Calculated properties

We ran DFT-r2SCAN on PrSiS3 (P21/c) and found that its density is 3.84 g/cm³ and its energy above competing phases is 12 meV/atom.
When Sn16O31Te (Fmm2) (spin-restricted) is calculated with r2SCANh, the density is 6.98 g/cm³.
When AcZn (Pm-3m) is calculated with DFT-r2SCAN, the density is 8.17 g/cm³, the energy above competing phases is -12 meV/atom, the cohesive energy is 2.77 eV/atom and the states at Fermi level is 0.83 per eV per atom.
We ran DFT-r2SCAN on YThPd2 (Amm2) and found that its density is 9.46 g/cm³, its energy above competing phases is -12 meV/atom, its cohesive energy is 5.43 eV/atom and its states at Fermi level is 0.88 per eV per atom.
When BiSc2O2 (I4/mmm) is calculated with DFT-PBEsol, the density is 6.57 g/cm³, the energy above competing phases is -11 meV/atom and the states at Fermi level is 0.11 per eV per atom.
When Cu2HgGeTe2Se2 (C2) is calculated with r2SCAN+rVV10, the density is 6.64 g/cm³, the energy above competing phases is 20 meV/atom, the cohesive energy is 3.13 eV/atom and the states at Fermi level is 0.01 per eV per atom.
When MgNb5B2 (I4/mcm) is calculated with DFT-r2SCAN, the density is 7.01 g/cm³, the cohesive energy is 5.96 eV/atom and the states at Fermi level is 0.658 per eV per atom.
When Ca3Pt3Ga (Cmcm) is calculated with revTPSS, the density is 8.49 g/cm³ and the states at Fermi level is 0.40 per eV per atom.
We ran DFT-r2SCAN on Mn2Fe3Al4 (C2/m) and found that its density is 5.52 g/cm³, its energy above competing phases is 80 meV/atom, its cohesive energy is 4.07 eV/atom and its states at Fermi level is 0.49 per eV per atom.
When ThCo2B2 (I4/mmm) is calculated with DFT-r2SCAN, the density is 9.80 g/cm³, the energy above competing phases is -57 meV/atom, the cohesive energy is 6.03 eV/atom and the states at Fermi level is 0.33 per eV per atom.
When Sc6Ru5 (Immm) is calculated with DFT-r2SCAN, the density is 6.62 g/cm³, the energy above competing phases is 67 meV/atom, the cohesive energy is 5.56 eV/atom and the states at Fermi level is 0.60 per eV per atom.
When Sc4TiN5 (I4/m) is calculated with DFT-r2SCAN, the density is 4.54 g/cm³, the energy above competing phases is 7 meV/atom, the cohesive energy is 6.60 eV/atom and the states at Fermi level is 0.18 per eV per atom.
We ran DFT-r2SCAN on Pr2Zr3O8Cl2 (Pbcn) and found that its density is 5.07 g/cm³ and its energy above competing phases is 97 meV/atom.
We ran r2SCANh on MnIn7Ga24N32 (P-43m) and found that its density is 6.36 g/cm³ and its energy above competing phases is 71 meV/atom.
When gadolinium ruthenate (Gd2Ru2O7) (Fd-3m) is calculated with r2SCAN+U, the density is 7.76 g/cm³ and the energy above competing phases is -49 meV/atom.
We ran DFT-r2SCAN on Ni3Ti-type ZrPd3 (spin-restricted) and found that its density is 10.65 g/cm³, its cohesive energy is 5.34 eV/atom and its states at Fermi level is 0.193 per eV per atom.
When Fe8Al (I4/mmm) is calculated with OFR2, the density is 7.78 g/cm³ and the states at Fermi level is 0.88 per eV per atom.
We ran r2SCAN+rVV10 on trinickel boride (Ni3B) (Pnma) and found that its density is 8.55 g/cm³, its energy above competing phases is -14 meV/atom, its cohesive energy is 5.50 eV/atom and its states at Fermi level is 0.65 per eV per atom. As measured, it has a density of 8.2 g/cm³ (orthorhombic, theoretical density).
When HfTi4BN4 (I4/m) is calculated with DFT-r2SCAN, the density is 7.03 g/cm³, the cohesive energy is 6.70 eV/atom and the states at Fermi level is 0.346 per eV per atom.
When LiHgAsO4 (Pnma) is calculated with optB86b-vdW, the density is 6.25 g/cm³ and the energy above competing phases is 35 meV/atom.
When PbSn7 (P-43m) is calculated with DFT-r2SCAN, the density is 5.96 g/cm³, the energy above competing phases is 36 meV/atom, the cohesive energy is 3.17 eV/atom and the states at Fermi level is 0.05 per eV per atom.
When InPb2Sb (I-42d) is calculated with r2SCAN+rVV10, the density is 7.04 g/cm³, the energy above competing phases is 227 meV/atom, the cohesive energy is 2.79 eV/atom and the states at Fermi level is 0.14 per eV per atom.
We ran DFT-r2SCAN on rocksalt neodymium monotelluride and found that its density is 7.02 g/cm³, its energy above competing phases is -55 meV/atom and its states at Fermi level is 0.56 per eV per atom. When it is measured, the density is 7.4 g/cm³ (cubic, theoretical density).
We ran DFT-r2SCAN on La3YO6 (Ia-3) and found that its density is 5.71 g/cm³, its energy above competing phases is 23 meV/atom and its cohesive energy is 7.00 eV/atom.
We ran DFT-r2SCAN on MgRu2P (Fm-3m) and found that its density is 8.36 g/cm³, its energy above competing phases is 275 meV/atom, its cohesive energy is 4.67 eV/atom and its states at Fermi level is 0.46 per eV per atom.
When Lu24Cu23TiO72 (P-1) is calculated with r2SCAN+U, the density is 8.74 g/cm³ and the energy above competing phases is 75 meV/atom.
We ran DFT-r2SCAN on HfTaGe (Pnma) and found that its density is 13.23 g/cm³, its energy above competing phases is -50 meV/atom, its cohesive energy is 6.71 eV/atom and its states at Fermi level is 0.44 per eV per atom.
When Li2BaSi (Pmmn) is calculated with r2SCAN+rVV10, the density is 3.04 g/cm³, the energy above competing phases is -21 meV/atom, the cohesive energy is 2.92 eV/atom and the states at Fermi level is 0.08 per eV per atom. In the lab, Li2BaSi (Pmmn) shows a density of 2.95 g/cm³ (experimental).
We ran DFT-r2SCAN on β-Au2Al and found that its density is 14.19 g/cm³, its energy above competing phases is 9 meV/atom, its cohesive energy is 3.79 eV/atom and its states at Fermi level is 0.24 per eV per atom.
When Ba3RuO6 (P21/c) is calculated with DFT-r2SCAN, the density is 6.06 g/cm³, the energy above competing phases is 57 meV/atom and the cohesive energy is 5.21 eV/atom.
We ran DFT-r2SCAN on MoRu3 (P-6m2) and found that its density is 11.82 g/cm³, its energy above competing phases is 108 meV/atom, its cohesive energy is 6.07 eV/atom and its states at Fermi level is 0.97 per eV per atom.
We ran DFT-r2SCAN on Bi3InS6 (R3m) and found that its density is 5.89 g/cm³, its energy above competing phases is 38 meV/atom and its cohesive energy is 3.17 eV/atom.